CoTi(001) surface (Cmcm) (4.0 Å thin film) was studied in r²SCAN+rVV10, where its surface energy equals 2.5 J/m2.

CuSr$_{2}$O$_{2}$ClBr(100) surface (I4mm) (9.8 Å thin film) was studied in MACE-MPA-0 (machine-learned potential), where its surface energy equals 0.9 J/m2.

P substituting for As (next to 6 Hf) in Hf3ZrBi2As2 (P3m1) (1 in 8) was studied in r²SCAN+SOC, where its density of states within about 0.4 eV of the Fermi energy equals 0.287 states/eV per atom.

A (010)-oriented film of Li$_{2}$FrAs (~14 Å thick, indexed on the ordered crystal's axes, outermost Li replaced by In) was studied in HSE06, where its calculated E$_{gap}$ equals 1.1 eV.

Within PBEsol, PbSbO$_{2}$I(110) surface (P2$_{1}$/m) (11.0 Å thin film) is found to have a mean nearest-neighbour distance of 2.288 Å, a geometric slab thickness excluding atomic radii of 10.85 Å and a shortest nearest-neighbor distance of 1.954 Å.

The point defect Au$_{Pd}$ in InCuPdHf (F-43m) (1 out of 8) was studied in MS-B86bl (remark: doubtful: it includes the strain energy of another functional's geometry), where its substitution energy equals 0.5 eV.

Within LDA, a two-dimensional structure of Sn$_{3}$TaS$_{6}$Se$_{2}$ (Pm) (2 monolayers) (remark: doubtful) is found to have a work function φ of 5.6 eV.

Within PBEsol, MoNb$_{2}$Ge$_{6}$ (C222) is found to have a density of states within about 0.2 eV of the Fermi energy of 0.353 states/eV per atom, an arithmetic mean of the Voigt and Reuss shear moduli of 119.9 GPa, an E$_{VRH}$ of 289.6 GPa, a ν$_{VRH}$ of 0.208, a polycrystalline P-wave velocity of 6.174 km s⁻¹ and a shear sound speed (polycrystalline) of 3.750 km s⁻¹.